- cubic NiNb₃ (space group #223), (111)-oriented surface: RPA, on RPBE's structures adsorption energy of CO in the random phase approximation -2.23 eV